Calculated properties

Q: What does DFT-r2SCAN give for ScNbB3 (Cmcm)?
A: The σ_abs/V for a small spherical nanoparticle in water at λ = 400–700 nm is 13 μm²/μm³ and the σ_abs/V for a small spherical nanoparticle in water at λ = 700–1350 nm is 6.9 μm²/μm³.

Task: estimate the DFT-r2SCAN result for Sc5Al2Bi (I4/mcm).
Answer: σ_abs/V for a small spherical nanoparticle in water at λ = 400–700 nm 19 μm²/μm³ and σ_abs/V for a small spherical nanoparticle in water at λ = 700–1350 nm 5.6 μm²/μm³

Task: estimate the DFT-r2SCAN result for Rh2VSn (I4/mmm).
Answer: σ_abs/V for a small spherical nanoparticle in water at λ = 400–700 nm 11 μm²/μm³ and σ_abs/V for a small spherical nanoparticle in water at λ = 700–1350 nm 4.5 μm²/μm³

Task: estimate the DFT-r2SCAN result for Hf2ZrC3 (Pnma).
Answer: σ_abs/V for a small spherical nanoparticle in water at λ = 400–700 nm 16 μm²/μm³ and σ_abs/V for a small spherical nanoparticle in water at λ = 700–1350 nm 6.7 μm²/μm³